Computed values

Task: estimate the transition-state theory on HSE06-D3(BJ)//r2SCAN+rVV10 result for the reaction N-H* + Hf(NEtMe)4 → N-Hf(NEtMe)3* + HNEtMe (Hf(NEtMe)4 = tetrakis(ethylmethylamido)hafnium) on amorphous Si$_3$N$_4$ surface with 4.3 F atoms and 4.3 NH groups per nm² (1.16 nm² surface unit cell, gas-phase pressure of 10 Pa) (remark: r2SCAN+rVV10 missed its lab check on sticking probabilities; crowded by its periodic images; its edge-sharing tetrahedra may be unusually reactive; one patch of a glass that a learned potential made; the slab has a lower form; with estimated vibrations).
Answer: log10 of the net turnover frequency in s⁻¹ at 150 °C, neglecting competing reactions 4.0, log10 of the net turnover frequency in s⁻¹ at 250 °C, neglecting competing reactions 2.8, log10 of the net turnover frequency in s⁻¹ at 350 °C, neglecting competing reactions 1.8 and log10 of the net turnover frequency in s⁻¹ at 450 °C, neglecting competing reactions 1.0

Q: What does transition-state theory on rev-vdW-DF2//r2SCAN+rVV10 give for the reaction Co(CO)3(NO) → O* + C3CoNO3* at a full inhibitor layer of aniline (bound by aniline → C6H6N* + ½ H2; 4.5 per nm²), less one molecule per cell, on clean TiN(100) (1.78 nm² surface unit cell, gas-phase pressure of 10 Pa) (remark: not checked against measurements; from a constrained structure, not a true saddle; the top may be a constrained point on the way into the layer; with estimated vibrations)?
A: The log10 of the net turnover frequency in s⁻¹ at 150 °C, neglecting competing reactions is -0.8, the log10 of the net turnover frequency in s⁻¹ at 250 °C, neglecting competing reactions is -3.5 and the log10 of the net turnover frequency in s⁻¹ at 350 °C, neglecting competing reactions is -5.4.

Task: estimate the transition-state theory on optB88-vdW//r2SCAN+rVV10 result for the reaction C6H6N* + H2 → aniline + H* at a full inhibitor layer of aniline (bound by aniline → C6H6N* + H*; 1.4 per nm²) on dehydrated surface of amorphous SiO$_2$ bearing strained, exposed Si centers and 1.4 free OH groups per square nanometer (1.45 nm² surface unit cell, gas-phase pressure of 10 Pa) (remark: r2SCAN+rVV10 missed its lab check on layers' densities and losses; a higher saddle may lie on the way; a lower path may exist; one patch of a glass that a learned potential made; the slab has a lower form).
Answer: log10 of the net turnover frequency in s⁻¹ at 150 °C, neglecting competing reactions -25.1, log10 of the net turnover frequency in s⁻¹ at 250 °C, neglecting competing reactions -19.7, log10 of the net turnover frequency in s⁻¹ at 350 °C, neglecting competing reactions -16.1 and log10 of the net turnover frequency in s⁻¹ at 450 °C, neglecting competing reactions -13.5

Task: estimate the transition-state theory on HSE06-D3(BJ)//r2SCAN+rVV10 result for the reaction Si2H6 → SiH2(SiH3)* + H* on amorphous HfO$_2$ surface bearing 6.7 OH groups per nm² (1.19 nm² surface unit cell, gas-phase pressure of 10 Pa) (remark: r2SCAN+rVV10 missed its lab check on sticking probabilities; a lower path may exist; one patch of a glass that a learned potential made; other bonds change too; the product can fall back, so it assumes a further step that takes 1 s; the saddle may be that of another motion; with estimated vibrations).
Answer: log10 of the net turnover frequency in s⁻¹ at 150 °C, neglecting competing reactions -10.7, log10 of the net turnover frequency in s⁻¹ at 250 °C, neglecting competing reactions -11.3, log10 of the net turnover frequency in s⁻¹ at 350 °C, neglecting competing reactions -11.6 and log10 of the net turnover frequency in s⁻¹ at 450 °C, neglecting competing reactions -11.9

Task: estimate the transition-state theory on rev-vdW-DF2//r2SCAN+rVV10 result for the reaction HfCl4 → HfCl3* + Cl* at a full inhibitor layer of aniline (bound by aniline → C6H6N* + ½ H2; 2.7 per nm²) on bare W(110) slab (1.48 nm² surface unit cell, gas-phase pressure of 10 Pa) (remark: not checked against measurements; from a constrained structure, not a true saddle; the product can fall back, so it assumes a further step that takes 1 s; the top may be a constrained point on the way into the layer; with estimated vibrations).
Answer: log10 of the net turnover frequency in s⁻¹ at 150 °C, neglecting competing reactions -3.3, log10 of the net turnover frequency in s⁻¹ at 250 °C, neglecting competing reactions -5.4 and log10 of the net turnover frequency in s⁻¹ at 350 °C, neglecting competing reactions -6.7

Task: estimate the transition-state theory on rev-vdW-DF2//r2SCAN+rVV10 result for the reaction [C4H7O]* + MoF6 → F* + [C4H7O]MoF5* at a full inhibitor layer of butanal (bound by butanal → C4H7O* + ½ H2; 5.9 per nm²) on bare Mo(110) (1.54 nm² cell, gas at 10 Pa) (remark: not checked against measurements; each molecule is taken to wait as the bound ion; from a constrained structure, not a true saddle; other bonds change too; the adsorbed precursor is ionized, so this holds only at about one per cell; the product can fall back, so it assumes a further step that takes 1 s; the top may be a constrained point on the way into the layer; with estimated vibrations).
Answer: log10 of the net turnover frequency in s⁻¹ at 250 °C, neglecting competing reactions -10.3, log10 of the net turnover frequency in s⁻¹ at 400 °C, neglecting competing reactions -10.3 and log10 of the net turnover frequency in s⁻¹ at 550 °C, neglecting competing reactions -10.7

Task: estimate the transition-state theory on ωB97M-V//r2SCAN+rVV10 result for the reaction O-H* + InMe3 → O-InMe2* + CH4 (InMe3 = trimethylindium) at a full inhibitor layer of (dimethylamino)trimethylsilane (bound by SiMe3(NMe2) + H* → SiC3H9* + C2H7N; 2.7 per nm²) on amorphous Al2O3 with 7.2 OH per nm² (1.11 nm² cell, gas at 10 Pa) (remark: not checked against measurements; from a constrained structure, not a true saddle; one patch of a glass that a learned potential made; the separated products may be too high; the slab has a lower form; with estimated vibrations).
Answer: log10 of the net turnover frequency in s⁻¹ at 150 °C, neglecting competing reactions -3.4, log10 of the net turnover frequency in s⁻¹ at 250 °C, neglecting competing reactions -3.0 and log10 of the net turnover frequency in s⁻¹ at 350 °C, neglecting competing reactions -2.6

Task: estimate the transition-state theory on r2SCAN+rVV10 result for the reaction O-H* + MoCl5 → O-MoCl4* + HCl at a full inhibitor layer of ethanol (bound by EtOH + OH* → C2H5O* + H2O; 4.7 per nm²), less one molecule per cell, on amorphous Ta$_2$O$_5$ surface bearing 4.7 OH groups per nm² (1.27 nm² surface unit cell, gas-phase pressure of 10 Pa) (remark: not checked against measurements; a surface atom is drawn up, over an unknown barrier; from a constrained structure, not a true saddle; one patch of a glass that a learned potential made; the inhibitors move aside, over an unknown barrier; the slab has a lower form; the top may be a constrained point on the way into the layer; with estimated vibrations).
Answer: log10 of the net turnover frequency in s⁻¹ at 250 °C, neglecting competing reactions 1.4, log10 of the net turnover frequency in s⁻¹ at 400 °C, neglecting competing reactions 1.2 and log10 of the net turnover frequency in s⁻¹ at 550 °C, neglecting competing reactions 1.2

Task: estimate the transition-state theory on rev-vdW-DF2//r2SCAN+rVV10 result for the reaction [C4H9S]* + Ru(tmm)(CO)3 → [C4H9S]Ru(tmm)(CO)2* + CO (Ru(tmm)(CO)3 = tricarbonyl(trimethylenemethane)ruthenium) at a full inhibitor layer of butanethiol (bound by BuSH + NH2* → C4H9S* + NH3; 3.4 per nm²), less one molecule per cell, on Si(100)-(2×1), with one NH2 and one H on each dimer, and every NH2 on the same side of the row (1.18 nm² cell, gas at 10 Pa) (remark: not checked against measurements; an unconfirmed saddle; the separated products may be too high; with estimated vibrations).
Answer: log10 of the net turnover frequency in s⁻¹ at 150 °C, neglecting competing reactions -16.4, log10 of the net turnover frequency in s⁻¹ at 250 °C, neglecting competing reactions -13.3 and log10 of the net turnover frequency in s⁻¹ at 350 °C, neglecting competing reactions -11.1

Q: What does transition-state theory on rev-vdW-DF2//r2SCAN+rVV10 give for the reaction C4H9S* → C4H9* + S* at a full inhibitor layer of butanethiol (bound by BuSH → C4H9S* + ½ H2; 5.9 per nm²) on bare Cu(100) slab (1.01 nm² supercell) (remark: r2SCAN+rVV10 missed its lab check on layers' densities and losses; the loss may only thin the layer; the product can fall back, so it assumes a further step that takes 1 s; the products may lie far above their lowest places; with estimated vibrations)?
A: The log10 of the net turnover frequency in s⁻¹ at 150 °C, neglecting competing reactions is -4.3, the log10 of the net turnover frequency in s⁻¹ at 250 °C, neglecting competing reactions is -3.5, the log10 of the net turnover frequency in s⁻¹ at 350 °C, neglecting competing reactions is -2.9 and the log10 of the net turnover frequency in s⁻¹ at 450 °C, neglecting competing reactions is -2.5.

Q: What does transition-state theory on optB88-vdW//r2SCAN+rVV10 give for the reaction [C3H3N2]* + HfCl4 → Cl* + [C3H3N2]HfCl3* at a full inhibitor layer of imidazole (bound by imidazole → C3H3N2* + ½ H2; 4.4 per nm²) on bare Ru(0001) slab (1.57 nm² surface unit cell, gas-phase pressure of 10 Pa) (remark: not checked against measurements; from a constrained structure, not a true saddle; the product can fall back, so it assumes a further step that takes 1 s; the top may be a constrained point on the way into the layer; with estimated vibrations)?
A: The log10 of the net turnover frequency in s⁻¹ at 150 °C, neglecting competing reactions is 1.0, the log10 of the net turnover frequency in s⁻¹ at 250 °C, neglecting competing reactions is 2.1 and the log10 of the net turnover frequency in s⁻¹ at 350 °C, neglecting competing reactions is 1.1.

Task: estimate the transition-state theory on optB88-vdW//r2SCAN+rVV10 result for the reaction Ru(PhEt)(Et-chd) → Ru(PhEt)* + Et-chd (with further changes of bonds; Ru(PhEt)(Et-chd) = (1-ethyl-1,4-cyclohexadiene)(ethylbenzene)ruthenium) on (0001) face of 4H-SiC with a single OH on every outermost silicon (0.98 nm² surface unit cell, gas-phase pressure of 10 Pa) (remark: r2SCAN+rVV10 missed its lab check on sticking probabilities; a lower path may exist; crowded by its periodic images; from a constrained structure, not a true saddle; on the hexagonally stacked one of this polytype's two terraces; other bonds change too; with estimated vibrations).
Answer: log10 of the net turnover frequency in s⁻¹ at 150 °C, neglecting competing reactions -19.2, log10 of the net turnover frequency in s⁻¹ at 250 °C, neglecting competing reactions -15.8, log10 of the net turnover frequency in s⁻¹ at 350 °C, neglecting competing reactions -13.4 and log10 of the net turnover frequency in s⁻¹ at 450 °C, neglecting competing reactions -11.7

Q: What does transition-state theory on optB88-vdW//r2SCAN+rVV10 give for the reaction aniline → NHPh* + H* (by N-H scission, with the H going to the surface's N) on clean c-TaN(100), distorted (1.54 nm² surface unit cell, gas-phase pressure of 10 Pa) (remark: r2SCAN+rVV10 missed its lab check on sticking probabilities; a structure isn't fully relaxed; its electronic state is in doubt; the ideal slab's distortion is peculiar to this cell; the product can fall back, so it assumes a further step that takes 1 s; with estimated vibrations)?
A: The log10 of the net turnover frequency in s⁻¹ at 150 °C, neglecting competing reactions is -3.8, the log10 of the net turnover frequency in s⁻¹ at 250 °C, neglecting competing reactions is -3.0, the log10 of the net turnover frequency in s⁻¹ at 350 °C, neglecting competing reactions is -2.4 and the log10 of the net turnover frequency in s⁻¹ at 450 °C, neglecting competing reactions is -2.2.

Q: What does transition-state theory on optB88-vdW//r2SCAN+rVV10 give for the reaction [C2H5O]* + Ru(tmm)(CO)3 → [C2H5O]Ru(tmm)(CO)2* + CO (Ru(tmm)(CO)3 = tricarbonyl(trimethylenemethane)ruthenium) at a full inhibitor layer of ethanol (bound by EtOH + OH* → C2H5O* + H2O; 5.7 per nm²) on wz-CoO(0001) with 5.7 bridging OH nm⁻², as a model of the native oxide on cobalt (1.40 nm² surface unit cell, gas-phase pressure of 10 Pa) (remark: not checked against measurements; from a constrained structure, not a true saddle; the final products' energy is unknown; this method nearly closes the oxide's gap; with estimated vibrations)?
A: The log10 of the net turnover frequency in s⁻¹ at 150 °C, neglecting competing reactions is -49.0, the log10 of the net turnover frequency in s⁻¹ at 250 °C, neglecting competing reactions is -39.7 and the log10 of the net turnover frequency in s⁻¹ at 350 °C, neglecting competing reactions is -33.4.